Relaxed structures from a DFT study of Cl at the coincidence interface of Cu(111) with N-terminated wurtzite AlN(000-1)

They can include metastable forms and reference structures, such as a clean host or a free molecule. Learned potentials proposed many of the starting structures, and made any amorphous part.

A slab (Al36Cu87N36, net moment 5.9 μB), relaxed in r2SCAN with the first 31 atoms held:
159
Lattice="8.849 2.1896 0 -6.3207 6.5687 0 0 0 35.87" pbc="T T F"
N 1.267 1.196 14.03
N 4.22 1.945 14.03
N 7.164 2.667 14.021
N -0.851 3.387 14.015
N 2.095 4.127 14.03
N 5.051 4.865 14.015
N -2.94 5.584 14.015
N -0.003 6.316 14.021
N 2.949 7.043 14.021
Al 0.829 2.896 14.648
Al 3.787 3.656 14.648
Al -3.355 7.284 14.648
Al -4.211 4.38 14.658
Al 6.729 4.367 14.658
Al -1.257 5.089 14.658
Al 1.676 5.836 14.672
Al -0.412 8.021 14.672
Al 2.525 8.737 14.672
Cu -0.004 0.984 17.049
Cu 6.314 3.134 16.995
Cu -1.249 3.168 16.955
Cu -2.552 5.348 16.955
Cu 0.017 5.346 16.995
Cu 2.547 5.334 17.049
Cu 5.061 5.319 16.955
Cu -5.071 5.355 16.995
Cu -1.282 7.519 17.049
Cu 1.263 7.531 16.977
Cu 2.513 0.97 17.111
Cu 3.792 3.136 17.111
Cu 1.276 3.161 17.111
N 0.842 2.909 6.502
N 4.634 6.558 6.502
N -0.423 8.018 6.501
N 3.791 3.639 6.73
N 6.741 4.369 6.729
N -1.265 5.098 6.729
N 1.684 5.828 6.728
N -3.372 7.288 6.729
N 2.527 8.748 6.728
Al 1.244 1.284 7.069
Al 4.29 1.914 7.069
Al 7.104 2.61 7.066
Al -0.767 3.373 7.068
Al 2.047 4.069 7.069
Al 5.036 4.933 7.067
Al -3.009 5.53 7.067
Al -0.021 6.393 7.066
Al 3.026 7.023 7.066
N 1.265 1.201 9.018
N 4.208 1.938 9.017
N 7.166 2.668 9.015
N -0.848 3.396 9.016
N 2.109 4.128 9.018
N 5.055 4.85 9.016
N -2.946 5.59 9.016
N 0.001 6.31 9.015
N 2.943 7.047 9.015
Al 0.842 2.908 9.585
Al 3.79 3.639 9.596
Al 6.74 4.368 9.592
Al -1.264 5.098 9.592
Al 1.685 5.828 9.594
Al 4.634 6.559 9.58
Al -3.372 7.289 9.596
Al -0.423 8.017 9.583
Al 2.527 8.748 9.594
N 0.842 2.906 11.513
N 3.789 3.64 11.519
N 6.738 4.367 11.512
N -1.262 5.096 11.512
N 1.685 5.829 11.515
N 4.634 6.562 11.505
N -3.37 7.289 11.519
N -0.423 8.017 11.508
N 2.526 8.748 11.515
Al 1.263 1.203 12.104
Al 4.216 1.937 12.104
Al 7.161 2.665 12.099
Al -0.847 3.392 12.094
Al 2.102 4.126 12.104
Al 5.054 4.86 12.094
Al -2.947 5.584 12.094
Al 0 6.314 12.099
Al 2.949 7.046 12.099
Cu -0.01 2.427 19.119
Cu 5.067 2.413 19.132
Cu 7.581 2.414 19.112
Cu -3.803 4.607 19.066
Cu -1.269 4.621 19.067
Cu 1.262 4.629 19.131
Cu 3.799 4.615 19.12
Cu 6.327 4.608 19.064
Cu -5.076 6.793 19.133
Cu -2.535 6.792 19.119
Cu 0.003 6.804 19.109
Cu 2.519 6.806 19.109
Cu 2.525 2.421 19.161
Cu -2.536 3.879 21.135
Cu -1.277 1.688 21.163
Cu 1.251 1.686 21.185
Cu 3.791 1.686 21.184
Cu 6.317 1.685 21.182
Cu -0.014 3.882 21.163
Cu 2.52 3.888 21.182
Cu 5.055 3.884 21.164
Cu -3.798 6.06 21.168
Cu -1.268 6.064 21.163
Cu 1.255 6.076 21.181
Cu 3.786 6.076 21.163
Cu 2.516 8.255 21.184
Cu -0.013 0.96 23.243
Cu 2.517 0.954 23.235
Cu -1.275 3.152 23.227
Cu 1.252 3.152 23.232
Cu 3.784 3.153 23.227
Cu 6.312 3.15 23.231
Cu -5.068 5.34 23.246
Cu -2.538 5.33 23.233
Cu -0.016 5.338 23.238
Cu 2.517 5.347 23.236
Cu 5.048 5.346 23.225
Cu -1.276 7.523 23.24
Cu 1.251 7.53 23.254
Cu -0.011 2.422 25.294
Cu 2.517 2.415 25.283
Cu 5.044 2.418 25.285
Cu 7.577 2.425 25.308
Cu -3.808 4.604 25.309
Cu -1.28 4.604 25.317
Cu 1.242 4.611 25.29
Cu 3.775 4.613 25.279
Cu 6.314 4.611 25.282
Cu -5.065 6.789 25.312
Cu -2.546 6.78 25.294
Cu -0.023 6.789 25.306
Cu 2.504 6.795 25.314
Cu 1.237 1.675 27.33
Cu 3.78 1.664 27.313
Cu 6.321 1.676 27.324
Cu 2.505 3.886 27.312
Cu 5.053 3.879 27.311
Cu -1.277 1.731 27.369
Cu -2.534 3.883 27.379
Cu -0.034 3.887 27.38
Cu -3.789 6.03 27.419
Cu -1.294 6.041 27.402
Cu 1.21 6.048 27.387
Cu 3.776 6.095 27.359
Cu 2.544 8.236 27.376
Cu -0.006 0.971 29.326
Cu 2.531 1.022 29.319
Cu 1.3 3.126 29.313
Cu 6.315 3.143 29.345
Cu 2.499 5.325 29.315
Cu 4.998 5.264 29.285
Cu -1.281 7.604 29.314
Cu 1.246 7.551 29.327
Cu 3.781 3.16 29.386

A slab (Al36ClCu87N36, net moment 5.9 μB), relaxed in r2SCAN with the first 31 atoms held:
160
Lattice="8.849 2.1896 0 -6.3207 6.5687 0 0 0 35.87" pbc="T T F"
N 1.267 1.196 14.029
N 4.219 1.945 14.029
N 7.164 2.667 14.021
N -0.851 3.387 14.015
N 2.095 4.127 14.029
N 5.051 4.865 14.015
N -2.94 5.584 14.015
N -0.003 6.316 14.021
N 2.949 7.043 14.021
Al 0.829 2.896 14.648
Al 3.787 3.656 14.648
Al -3.355 7.284 14.648
Al -4.211 4.38 14.658
Al 6.729 4.367 14.658
Al -1.257 5.089 14.658
Al 1.676 5.836 14.672
Al -0.412 8.021 14.672
Al 2.525 8.737 14.672
Cu -0.004 0.984 17.049
Cu 6.314 3.134 16.995
Cu -1.249 3.168 16.955
Cu -2.552 5.348 16.955
Cu 0.017 5.346 16.995
Cu 2.546 5.334 17.049
Cu 5.061 5.319 16.955
Cu -5.071 5.355 16.995
Cu -1.282 7.519 17.049
Cu 1.263 7.531 16.978
Cu 2.513 0.97 17.111
Cu 3.792 3.136 17.111
Cu 1.276 3.161 17.111
N 0.842 2.909 6.502
N 4.634 6.559 6.502
N -0.423 8.018 6.501
N 3.791 3.639 6.729
N 6.741 4.369 6.729
N -1.265 5.098 6.729
N 1.684 5.828 6.728
N -3.372 7.288 6.729
N 2.527 8.748 6.728
Al 1.244 1.284 7.069
Al 4.29 1.914 7.068
Al 7.104 2.61 7.066
Al -0.767 3.373 7.067
Al 2.048 4.07 7.069
Al 5.036 4.933 7.067
Al -3.008 5.53 7.067
Al -0.021 6.393 7.066
Al 3.025 7.023 7.066
N 1.265 1.201 9.017
N 4.208 1.938 9.017
N 7.166 2.668 9.015
N -0.848 3.396 9.016
N 2.109 4.128 9.017
N 5.055 4.851 9.016
N -2.947 5.59 9.016
N 0.001 6.31 9.015
N 2.943 7.047 9.014
Al 0.842 2.908 9.585
Al 3.79 3.639 9.596
Al 6.74 4.368 9.592
Al -1.264 5.098 9.592
Al 1.685 5.829 9.594
Al 4.633 6.56 9.58
Al -3.372 7.289 9.596
Al -0.423 8.018 9.583
Al 2.527 8.748 9.594
N 0.841 2.907 11.512
N 3.789 3.64 11.519
N 6.738 4.367 11.511
N -1.262 5.097 11.512
N 1.685 5.829 11.515
N 4.634 6.562 11.505
N -3.37 7.29 11.519
N -0.423 8.017 11.508
N 2.526 8.748 11.515
Al 1.263 1.203 12.104
Al 4.216 1.938 12.104
Al 7.161 2.665 12.099
Al -0.847 3.392 12.094
Al 2.102 4.127 12.104
Al 5.054 4.86 12.093
Al -2.947 5.584 12.094
Al -0.001 6.315 12.1
Al 2.949 7.046 12.1
Cu -0.009 2.424 19.12
Cu 5.067 2.409 19.135
Cu 7.58 2.411 19.109
Cu -3.803 4.605 19.066
Cu -1.268 4.619 19.066
Cu 1.263 4.626 19.132
Cu 3.797 4.611 19.118
Cu 6.326 4.606 19.062
Cu -5.075 6.79 19.131
Cu -2.532 6.79 19.122
Cu 0.004 6.801 19.11
Cu 2.519 6.803 19.109
Cu 2.526 2.418 19.16
Cu -2.534 3.875 21.137
Cu -1.278 1.685 21.159
Cu 1.254 1.68 21.184
Cu 3.792 1.68 21.19
Cu 6.317 1.68 21.184
Cu -0.013 3.877 21.161
Cu 2.521 3.88 21.185
Cu 5.055 3.881 21.163
Cu -3.797 6.056 21.165
Cu -1.265 6.058 21.167
Cu 1.256 6.068 21.183
Cu 3.788 6.07 21.157
Cu 2.515 8.25 21.18
Cu 2.519 0.948 23.245
Cu -0.015 0.955 23.232
Cu -1.272 3.144 23.226
Cu 1.25 3.143 23.233
Cu 3.79 3.146 23.232
Cu 6.31 3.144 23.231
Cu -5.067 5.334 23.233
Cu -2.536 5.33 23.231
Cu -0.007 5.328 23.247
Cu 2.522 5.337 23.233
Cu 5.049 5.342 23.219
Cu -1.273 7.515 23.248
Cu 1.251 7.52 23.255
Cu -0.016 2.409 25.302
Cu 2.524 2.414 25.28
Cu 5.05 2.405 25.3
Cu 7.572 2.41 25.296
Cu -3.81 4.602 25.299
Cu -1.281 4.6 25.299
Cu 1.265 4.596 25.304
Cu 3.787 4.604 25.285
Cu 6.307 4.605 25.279
Cu -5.073 6.782 25.297
Cu -2.542 6.78 25.313
Cu -0.019 6.778 25.319
Cu 2.512 6.784 25.3
Cu -1.306 1.664 27.347
Cu 1.261 1.678 27.311
Cu 5.046 3.846 27.339
Cu -0.022 3.907 27.343
Cu 3.781 6.086 27.349
Cu 3.808 1.654 27.36
Cu 6.3 1.653 27.373
Cu -2.541 3.902 27.351
Cu 2.54 3.859 27.352
Cu -3.791 6.042 27.399
Cu -1.289 6.054 27.414
Cu 1.221 6.053 27.372
Cu 2.548 8.241 27.357
Cu -0.007 0.997 29.338
Cu 2.454 1.021 29.291
Cu -1.282 3.121 29.297
Cu 1.223 3.166 29.329
Cu 2.513 5.335 29.301
Cu 5.046 5.314 29.276
Cu 1.369 7.545 29.3
Cu 6.358 3.115 29.429
Cu 3.728 3.162 29.43
Cl 5.023 2.387 31.116

A slab (Al36Cu87N36, net moment 5.9 μB), relaxed in r2SCAN with the first 31 atoms held:
159
Lattice="8.849 2.1896 0 -6.3207 6.5687 0 0 0 35.87" pbc="T T F"
N 1.267 1.196 14.03
N 4.22 1.945 14.03
N 7.164 2.667 14.021
N -0.851 3.387 14.015
N 2.095 4.127 14.03
N 5.051 4.865 14.015
N -2.94 5.584 14.015
N -0.003 6.316 14.021
N 2.949 7.043 14.021
Al 0.829 2.896 14.648
Al 3.787 3.656 14.648
Al -3.355 7.284 14.648
Al -4.211 4.38 14.658
Al 6.729 4.367 14.658
Al -1.257 5.089 14.658
Al 1.676 5.836 14.672
Al -0.412 8.021 14.672
Al 2.525 8.737 14.672
Cu -0.004 0.984 17.049
Cu 6.314 3.134 16.995
Cu -1.249 3.168 16.955
Cu -2.552 5.348 16.955
Cu 0.017 5.346 16.995
Cu 2.547 5.334 17.049
Cu 5.061 5.319 16.955
Cu -5.071 5.355 16.995
Cu -1.282 7.519 17.049
Cu 1.263 7.531 16.977
Cu 2.513 0.97 17.111
Cu 3.792 3.136 17.111
Cu 1.276 3.161 17.111
N 0.842 2.909 6.502
N 4.634 6.558 6.502
N -0.423 8.018 6.501
N 3.791 3.639 6.729
N 6.74 4.369 6.729
N -1.265 5.098 6.729
N 1.684 5.828 6.728
N -3.372 7.288 6.729
N 2.527 8.748 6.728
Al 1.244 1.284 7.069
Al 4.29 1.914 7.069
Al 7.104 2.61 7.066
Al -0.767 3.373 7.068
Al 2.048 4.069 7.069
Al 5.036 4.933 7.067
Al -3.008 5.53 7.067
Al -0.02 6.393 7.066
Al 3.025 7.023 7.066
N 1.265 1.201 9.018
N 4.208 1.938 9.017
N 7.166 2.668 9.015
N -0.848 3.396 9.016
N 2.109 4.128 9.018
N 5.055 4.85 9.016
N -2.947 5.59 9.016
N 0.001 6.31 9.015
N 2.943 7.047 9.015
Al 0.842 2.908 9.585
Al 3.79 3.639 9.596
Al 6.74 4.368 9.592
Al -1.264 5.098 9.592
Al 1.685 5.828 9.595
Al 4.634 6.559 9.58
Al -3.372 7.289 9.596
Al -0.423 8.018 9.583
Al 2.527 8.748 9.594
N 0.842 2.906 11.513
N 3.789 3.64 11.519
N 6.737 4.367 11.512
N -1.262 5.096 11.512
N 1.685 5.829 11.515
N 4.634 6.562 11.505
N -3.37 7.289 11.519
N -0.423 8.017 11.508
N 2.526 8.748 11.515
Al 1.263 1.203 12.104
Al 4.216 1.938 12.104
Al 7.161 2.665 12.099
Al -0.847 3.392 12.094
Al 2.102 4.126 12.104
Al 5.054 4.86 12.094
Al -2.947 5.584 12.094
Al -0.001 6.315 12.099
Al 2.949 7.046 12.099
Cu -0.009 2.425 19.119
Cu 5.068 2.411 19.132
Cu 7.581 2.413 19.11
Cu -3.802 4.606 19.066
Cu -1.267 4.619 19.066
Cu 1.263 4.626 19.132
Cu 3.799 4.613 19.118
Cu 6.327 4.607 19.064
Cu -5.075 6.791 19.132
Cu -2.533 6.79 19.121
Cu 0.004 6.802 19.11
Cu 2.52 6.804 19.108
Cu 2.526 2.419 19.162
Cu -2.534 3.877 21.136
Cu -1.276 1.686 21.161
Cu 1.254 1.681 21.185
Cu 3.794 1.682 21.19
Cu 6.317 1.682 21.182
Cu -0.011 3.878 21.163
Cu 2.524 3.883 21.183
Cu 5.057 3.882 21.163
Cu -3.798 6.058 21.167
Cu -1.266 6.06 21.164
Cu 1.258 6.071 21.18
Cu 3.788 6.072 21.159
Cu 2.515 8.251 21.18
Cu 2.522 0.95 23.244
Cu -0.014 0.954 23.235
Cu -1.273 3.149 23.224
Cu 1.257 3.146 23.228
Cu 3.791 3.148 23.232
Cu 6.311 3.146 23.231
Cu -5.068 5.336 23.237
Cu -2.537 5.333 23.233
Cu -0.01 5.334 23.239
Cu 2.522 5.34 23.235
Cu 5.05 5.345 23.22
Cu -1.272 7.516 23.251
Cu 1.249 7.522 23.253
Cu -0.006 2.418 25.282
Cu 2.529 2.413 25.285
Cu 5.051 2.405 25.297
Cu 7.57 2.408 25.299
Cu -3.81 4.606 25.304
Cu -1.281 4.606 25.302
Cu 1.252 4.604 25.29
Cu 3.786 4.609 25.283
Cu 6.308 4.61 25.277
Cu -5.069 6.784 25.299
Cu -2.54 6.781 25.32
Cu -0.019 6.779 25.328
Cu 2.51 6.787 25.303
Cu -1.277 1.681 27.305
Cu 1.257 1.679 27.312
Cu 2.512 3.879 27.314
Cu 5.048 3.855 27.316
Cu 6.295 1.647 27.379
Cu 3.814 1.651 27.369
Cu -2.545 3.907 27.362
Cu -0.026 3.907 27.355
Cu -3.793 6.046 27.41
Cu -1.289 6.051 27.428
Cu 1.228 6.051 27.387
Cu 3.787 6.091 27.362
Cu 2.55 8.24 27.358
Cu -0.019 0.991 29.344
Cu 2.469 1.049 29.298
Cu -1.285 3.1 29.304
Cu 6.324 3.128 29.341
Cu 1.242 3.165 29.334
Cu 3.769 3.163 29.34
Cu 2.529 5.323 29.317
Cu 5.052 5.263 29.311
Cu 1.344 7.56 29.307

A slab (Al36ClCu88N36, net moment 5.9 μB), relaxed in r2SCAN with the first 31 atoms held:
161
Lattice="8.849 2.1896 0 -6.3207 6.5687 0 0 0 35.87" pbc="T T F"
N 1.267 1.196 14.029
N 4.219 1.945 14.029
N 7.164 2.667 14.021
N -0.851 3.387 14.015
N 2.095 4.127 14.029
N 5.051 4.865 14.015
N -2.94 5.584 14.015
N -0.003 6.316 14.021
N 2.949 7.043 14.021
Al 0.829 2.896 14.648
Al 3.787 3.656 14.648
Al -3.355 7.284 14.648
Al -4.211 4.38 14.658
Al 6.729 4.367 14.658
Al -1.257 5.089 14.658
Al 1.676 5.836 14.672
Al -0.412 8.021 14.672
Al 2.525 8.737 14.672
Cu -0.004 0.984 17.049
Cu 6.314 3.134 16.995
Cu -1.249 3.168 16.955
Cu -2.552 5.348 16.955
Cu 0.017 5.346 16.995
Cu 2.546 5.334 17.049
Cu 5.061 5.319 16.955
Cu -5.071 5.355 16.995
Cu -1.282 7.519 17.049
Cu 1.263 7.531 16.978
Cu 2.513 0.97 17.111
Cu 3.792 3.136 17.111
Cu 1.276 3.161 17.111
N 0.842 2.909 6.502
N 4.634 6.559 6.501
N -0.423 8.018 6.501
N 3.791 3.639 6.729
N 6.741 4.369 6.729
N -1.265 5.098 6.729
N 1.684 5.828 6.728
N -3.372 7.288 6.73
N 2.527 8.748 6.728
Al 1.244 1.284 7.069
Al 4.29 1.914 7.068
Al 7.104 2.61 7.066
Al -0.766 3.373 7.067
Al 2.047 4.07 7.069
Al 5.035 4.934 7.067
Al -3.008 5.53 7.067
Al -0.02 6.394 7.066
Al 3.026 7.023 7.066
N 1.265 1.201 9.018
N 4.208 1.938 9.017
N 7.166 2.669 9.015
N -0.848 3.396 9.017
N 2.109 4.129 9.018
N 5.055 4.851 9.016
N -2.946 5.59 9.016
N 0.001 6.31 9.015
N 2.943 7.047 9.015
Al 0.842 2.908 9.585
Al 3.79 3.639 9.596
Al 6.74 4.368 9.592
Al -1.264 5.098 9.592
Al 1.684 5.829 9.595
Al 4.634 6.56 9.58
Al -3.372 7.289 9.596
Al -0.423 8.018 9.583
Al 2.527 8.748 9.594
N 0.842 2.907 11.512
N 3.789 3.64 11.519
N 6.738 4.367 11.512
N -1.262 5.097 11.512
N 1.685 5.829 11.515
N 4.634 6.562 11.505
N -3.37 7.29 11.519
N -0.423 8.017 11.508
N 2.526 8.749 11.515
Al 1.263 1.203 12.103
Al 4.216 1.938 12.104
Al 7.161 2.665 12.1
Al -0.847 3.392 12.093
Al 2.102 4.127 12.104
Al 5.053 4.86 12.094
Al -2.947 5.584 12.094
Al -0.001 6.315 12.099
Al 2.949 7.046 12.099
Cu -0.011 2.425 19.118
Cu 5.068 2.409 19.134
Cu 7.579 2.411 19.111
Cu -3.804 4.603 19.064
Cu -1.268 4.617 19.064
Cu 1.262 4.625 19.134
Cu 3.798 4.611 19.117
Cu 6.324 4.604 19.065
Cu -5.076 6.79 19.129
Cu -2.533 6.788 19.119
Cu 0.003 6.801 19.11
Cu 2.518 6.803 19.11
Cu 2.525 2.418 19.164
Cu -2.537 3.876 21.131
Cu -1.28 1.685 21.161
Cu 1.249 1.681 21.184
Cu 3.792 1.68 21.185
Cu 6.317 1.681 21.185
Cu -0.016 3.877 21.167
Cu 2.521 3.883 21.184
Cu 5.053 3.879 21.165
Cu -3.8 6.058 21.161
Cu -1.267 6.06 21.163
Cu 1.255 6.07 21.182
Cu 3.785 6.072 21.16
Cu 2.515 8.254 21.181
Cu -0.021 0.956 23.242
Cu 2.518 0.952 23.232
Cu -1.284 3.148 23.221
Cu 1.254 3.145 23.233
Cu 3.781 3.144 23.236
Cu 6.308 3.143 23.236
Cu -5.067 5.332 23.236
Cu -2.541 5.332 23.221
Cu -0.011 5.332 23.241
Cu 2.518 5.34 23.241
Cu 5.048 5.336 23.219
Cu -1.272 7.515 23.246
Cu 1.254 7.522 23.254
Cu -0.022 2.42 25.284
Cu 2.516 2.405 25.306
Cu 5.044 2.409 25.292
Cu 7.568 2.407 25.313
Cu -3.806 4.59 25.291
Cu -1.292 4.606 25.299
Cu 1.25 4.6 25.296
Cu 3.784 4.602 25.289
Cu 6.308 4.596 25.29
Cu -5.075 6.786 25.278
Cu -2.544 6.789 25.302
Cu -0.011 6.786 25.313
Cu 2.514 6.787 25.32
Cu 1.226 1.662 27.32
Cu -0.027 3.876 27.336
Cu 2.517 3.878 27.33
Cu -3.813 6.044 27.318
Cu -1.284 1.643 27.375
Cu 3.812 1.683 27.371
Cu 6.319 1.669 27.379
Cu -2.547 3.83 27.365
Cu 5.059 3.855 27.359
Cu -1.246 6.078 27.386
Cu 1.248 6.073 27.397
Cu 3.747 6.076 27.386
Cu 2.494 8.237 27.386
Cu 0.005 2.407 29.35
Cu 1.243 4.531 29.331
Cu -3.791 4.614 29.347
Cu 3.744 4.608 29.331
Cu -5.02 6.811 29.318
Cu 2.503 2.401 29.379
Cu 4.99 2.367 29.424
Cu -1.273 4.591 29.355
Cu 6.31 4.632 29.439
Cu -2.563 6.767 29.36
Cl 6.276 3.106 31.104

A slab (Al36Cu88N36, net moment 5.9 μB), relaxed in r2SCAN with the first 31 atoms held:
160
Lattice="8.849 2.1896 0 -6.3207 6.5687 0 0 0 35.87" pbc="T T F"
N 1.267 1.196 14.029
N 4.219 1.945 14.029
N 7.164 2.667 14.021
N -0.851 3.387 14.015
N 2.095 4.127 14.029
N 5.051 4.865 14.015
N -2.94 5.584 14.015
N -0.003 6.316 14.021
N 2.949 7.043 14.021
Al 0.829 2.896 14.648
Al 3.787 3.656 14.648
Al -3.355 7.284 14.648
Al -4.211 4.38 14.658
Al 6.729 4.367 14.658
Al -1.257 5.089 14.658
Al 1.676 5.836 14.672
Al -0.412 8.021 14.672
Al 2.525 8.737 14.672
Cu -0.004 0.984 17.049
Cu 6.314 3.134 16.995
Cu -1.249 3.168 16.955
Cu -2.552 5.348 16.955
Cu 0.017 5.346 16.995
Cu 2.546 5.334 17.049
Cu 5.061 5.319 16.955
Cu -5.071 5.355 16.995
Cu -1.282 7.519 17.049
Cu 1.263 7.531 16.978
Cu 2.513 0.97 17.111
Cu 3.792 3.136 17.111
Cu 1.276 3.161 17.111
N 0.842 2.909 6.502
N 4.634 6.559 6.502
N -0.423 8.018 6.501
N 3.791 3.639 6.729
N 6.741 4.369 6.729
N -1.265 5.098 6.729
N 1.685 5.828 6.728
N -3.372 7.289 6.729
N 2.527 8.748 6.728
Al 1.244 1.284 7.069
Al 4.29 1.914 7.068
Al 7.104 2.61 7.066
Al -0.767 3.373 7.067
Al 2.047 4.07 7.069
Al 5.036 4.933 7.067
Al -3.009 5.53 7.067
Al -0.02 6.393 7.066
Al 3.025 7.023 7.066
N 1.265 1.201 9.017
N 4.208 1.938 9.017
N 7.166 2.669 9.015
N -0.848 3.396 9.016
N 2.108 4.128 9.017
N 5.055 4.851 9.016
N -2.947 5.59 9.016
N 0.001 6.311 9.015
N 2.943 7.047 9.014
Al 0.842 2.908 9.585
Al 3.79 3.639 9.596
Al 6.74 4.368 9.592
Al -1.264 5.098 9.591
Al 1.684 5.829 9.594
Al 4.634 6.56 9.58
Al -3.372 7.289 9.596
Al -0.423 8.018 9.583
Al 2.527 8.748 9.594
N 0.842 2.907 11.512
N 3.789 3.64 11.519
N 6.738 4.367 11.511
N -1.263 5.097 11.511
N 1.685 5.829 11.515
N 4.634 6.562 11.505
N -3.37 7.29 11.519
N -0.423 8.017 11.508
N 2.526 8.748 11.515
Al 1.263 1.203 12.103
Al 4.216 1.938 12.104
Al 7.161 2.665 12.099
Al -0.847 3.392 12.093
Al 2.102 4.127 12.104
Al 5.054 4.86 12.094
Al -2.947 5.584 12.094
Al -0.001 6.315 12.099
Al 2.949 7.046 12.099
Cu -0.01 2.424 19.119
Cu 5.068 2.407 19.133
Cu 7.581 2.409 19.11
Cu -3.802 4.602 19.065
Cu -1.267 4.615 19.064
Cu 1.264 4.624 19.134
Cu 3.799 4.609 19.119
Cu 6.325 4.602 19.064
Cu -5.074 6.789 19.132
Cu -2.532 6.787 19.119
Cu 0.005 6.798 19.111
Cu 2.52 6.801 19.111
Cu 2.526 2.417 19.165
Cu -2.534 3.871 21.13
Cu -1.277 1.68 21.161
Cu 1.251 1.679 21.187
Cu 3.794 1.677 21.187
Cu 6.32 1.677 21.183
Cu -0.012 3.874 21.166
Cu 2.523 3.881 21.188
Cu 5.056 3.875 21.166
Cu -3.797 6.055 21.165
Cu -1.265 6.056 21.161
Cu 1.26 6.067 21.184
Cu 3.789 6.069 21.161
Cu 2.518 8.25 21.183
Cu 2.52 0.948 23.237
Cu -0.017 0.95 23.246
Cu -1.276 3.14 23.219
Cu 1.255 3.141 23.237
Cu 3.786 3.139 23.236
Cu 6.314 3.135 23.236
Cu -5.067 5.328 23.238
Cu -2.536 5.324 23.219
Cu -0.006 5.331 23.237
Cu 2.526 5.337 23.246
Cu 5.053 5.329 23.219
Cu -1.269 7.508 23.245
Cu 1.256 7.518 23.256
Cu -0.018 2.408 25.296
Cu 2.517 2.404 25.302
Cu 5.05 2.399 25.289
Cu 7.572 2.398 25.323
Cu -3.808 4.586 25.284
Cu -1.276 4.6 25.286
Cu 1.255 4.599 25.292
Cu 3.79 4.597 25.295
Cu 6.319 4.589 25.284
Cu -5.073 6.78 25.291
Cu -2.54 6.772 25.295
Cu -0.005 6.783 25.324
Cu 2.515 6.786 25.325
Cu 1.239 1.661 27.334
Cu 3.795 1.654 27.334
Cu -2.537 3.855 27.321
Cu -0.018 3.868 27.334
Cu 2.522 3.874 27.335
Cu 5.062 3.857 27.333
Cu -3.808 6.031 27.333
Cu -1.279 1.626 27.391
Cu 6.324 1.656 27.406
Cu -1.237 6.061 27.393
Cu 1.258 6.063 27.408
Cu 3.751 6.071 27.393
Cu 2.503 8.23 27.407
Cu 4.98 2.44 29.332
Cu 1.248 4.507 29.333
Cu -4.993 6.811 29.332
Cu -0.011 2.385 29.361
Cu 2.518 2.397 29.403
Cu -3.772 4.599 29.361
Cu -1.279 4.554 29.363
Cu 3.773 4.594 29.361
Cu 6.286 4.605 29.361
Cu -2.527 6.78 29.362
